- BaPd4B in Pnma, neutral Ba vacancy, 24-atom cell, from the pure elements: r2SCAN meta-GGA E_f 3.54 eV
- trigonal Pd2TeSe6 in P-31m: DFT (PBEsol) density of states within about 0.4 eV of the Fermi energy 0.480 states/eV per atom